- CdMg₂ZnTe₄ [Cm, No. 8], In_Mg (site 2 of 2), with 12.5% indium: HSE06 (remark: doubtful) total magnetization of the cell 0.493 Bohr magnetons, largest local magnetic moment (spin contribution) 0.134 Bohr magnetons
- Ni₂AlO₄ [I4₁/amd, No. 141], Fe_Ni, 1/8 substitution: HSE06 (remark: not the ground state) total magnetization of the cell 3.968 Bohr magnetons, largest local magnetic moment (spin contribution) 4.054 Bohr magnetons
- Ruddlesden–Popper Sr₃Ti₂O₇, Y_Sr (12-fold site), 1/6 substitution: PBEsol (remark: doubtful: the moment doesn't fit the electron count, so bands are partly filled on this k-mesh) total magnetization of the cell 0.708 Bohr magnetons, largest local magnetic moment (spin contribution) 0.156 Bohr magnetons
- TiSiC₂ [P3m1, No. 156], Nb_Ti (site 3 of 4), 1/12 substitution: PBEsol (remark: doubtful) total magnetization of the cell 0.106 Bohr magnetons, largest local magnetic moment (spin contribution) 0.014 Bohr magnetons